Within r²SCAN, BaMgAlGe₂ (space group I4̄m2) is found to have a quadrupole coupling size (Mg) of 0.346 MHz, a highest NQR line (Mg) of 0.104 MHz, a field gradient Vzz (Al) of 0.64 ×10²¹ V/m², a field gradient's asymmetry (Al) of 0.00, a quadrupole coupling size (Al) of 2.26 MHz and a highest NQR line (Al) of 0.678 MHz.